| Formula | Case | Functional | Remark | Result |
|---|---|---|---|---|
| CH2CHCH(ads) on Ir(100) | - | rev-vdW-DF2 | - | net Bader charge on the adsorbate -0.28 e; work function change on adsorption (one adsorbate per 1.19 nm²) -0.66 eV; highest harmonic wavenumber of the adsorbate 3037 cm-1 |
| BBr2(ads) on Mo(111) | - | rev-vdW-DF2 | some starts fell apart, so it may be short-lived | net Bader charge on the adsorbate -0.84 e; work function change on adsorption (one adsorbate per 1.2 nm²) 0.12 eV; highest harmonic wavenumber of the adsorbate 548 cm-1 |
| SiClCH2CHCH2/CoSi2(110) with mixed Co/Si termination | - | rev-vdW-DF2 | the surface itself rearranges | net Bader charge on the adsorbate -0.99 e; work function change on adsorption (one adsorbate per 1.21 nm²) -0.20 eV; highest harmonic wavenumber of the adsorbate 2973 cm-1 |
| Al(dmap)I adsorbed on Al-terminated Ni2Al3(10-11) | dmap: 1-dimethylamino-2-propoxide | rev-vdW-DF2 | - | net Bader charge on the adsorbate -0.77 e; work function change on adsorption (one adsorbate per 1.21 nm²) -1.35 eV; highest harmonic wavenumber of the adsorbate 3046 cm-1 |
| B2H6 on Ge(100)-(2×1) where every dimer carries one OH on one atom and one H on the other, the OH always on the same side of the row | molecular adsorption, coverage 0.78 nm⁻² | r²SCAN+rVV10 | - | net Bader charge on the adsorbate 0.00 e; vacuum level shift on adsorption 0.01 eV |
| SiH3 adsorbed on Rh(211) precovered with 3.7 Si per nm² | 1.07 nm² cell | rev-vdW-DF2 | an adsorbed state may be short-lived | net Bader charge on the adsorbate 0.60 e; work function change on adsorption -0.22 eV; highest harmonic wavenumber of the adsorbate 2140 cm-1 |
| CO-precovered (11.2 nm⁻²), Al-terminated RuAl(100) with adsorbed AlH(CH3)2 | simulation cell of 1.07 nm² in the surface plane | rev-vdW-DF2 | an adsorbed state may be short-lived | net Bader charge on the adsorbate 0.06 e; work function change on adsorption 0.14 eV; highest harmonic wavenumber of the adsorbate 3019 cm-1 |
| NbF5 adsorbed on the Si-terminated NbSi2(10-12) surface pre-covered by 16.9 Nb nm⁻² | simulation cell of 1.53 nm² in the surface plane | rev-vdW-DF2 | the surface itself rearranges; an adsorbed state may be short-lived; it may split as it lands; the layer has a lower arrangement that the search missed; the layer is metastable | net Bader charge on the adsorbate -2.06 e; work function change on adsorption 0.39 eV; highest harmonic wavenumber of the adsorbate 417 cm-1 |
| Co(CO)(ads) on (Al,Co)-terminated CoAl(110) with AlCl(ads) already present at 5.5 nm⁻² | simulation cell of 0.91 nm² in the surface plane | rev-vdW-DF2 | - | net Bader charge on the adsorbate -1.50 e; work function change on adsorption 0.60 eV; highest harmonic wavenumber of the adsorbate 1938 cm-1 |
| COOH on Ru(0001) with 5.9 preadsorbed CO per nm² | simulation cell of 1.02 nm² in the surface plane | rev-vdW-DF2 | - | net Bader charge on the adsorbate -0.31 e; work function change on adsorption 0.18 eV; highest harmonic wavenumber of the adsorbate 3363 cm-1 |
| SiH4 adsorbed on Si-terminated tetragonal WSi2(112) precovered with 4.8 CH3 per nm² | simulation cell of 1.24 nm² in the surface plane | rev-vdW-DF2 | - | net Bader charge on the adsorbate 0.00 e; work function change on adsorption 0.00 eV; highest harmonic wavenumber of the adsorbate 2180 cm-1 |
| CHCHN adsorbed on Al-terminated NiAl(100) | - | rev-vdW-DF2 | - | net Bader charge on the adsorbate -2.37 e; work function change on adsorption (one adsorbate per 1.0 nm²) -0.12 eV; highest harmonic wavenumber of the adsorbate 2993 cm-1 |
| NiCl adsorbed on Ni-terminated δ-Ni2Si(100) (axes b < a < c) precovered with 22.9 Ni per nm² | 1.05 nm² cell | rev-vdW-DF2 | - | net Bader charge on the adsorbate -0.29 e; work function change on adsorption 0.17 eV; highest harmonic wavenumber of the adsorbate 311 cm-1 |
| SiH2I2 adsorbed on Si-terminated tetragonal MoSi2(112) precovered with 14.5 F per nm² | 1.24 nm² cell | rev-vdW-DF2 | the surface itself rearranges; an adsorbed state may be short-lived; the layer has a lower arrangement that the search missed; may include a further rebuilding of the surface | net Bader charge on the adsorbate 0.12 e; work function change on adsorption -0.33 eV; highest harmonic wavenumber of the adsorbate 2204 cm-1 |
| N2H4 adsorbate on the clean (111) surface of palladium | molecular adsorption, coverage 0.95 nm⁻² | r²SCAN+rVV10 | - | net Bader charge on the adsorbate 0.26 e; work function change on adsorption -0.64 eV |
| Al(iPr-amd)(CH3) adsorbed on Al/Cu-terminated θ-CuAl2(101) | iPr-amd: N,N'-diisopropylacetamidinate | rev-vdW-DF2 | - | net Bader charge on the adsorbate 0.36 e; work function change on adsorption (one adsorbate per 1.88 nm²) -0.94 eV; highest harmonic wavenumber of the adsorbate 3058 cm-1 |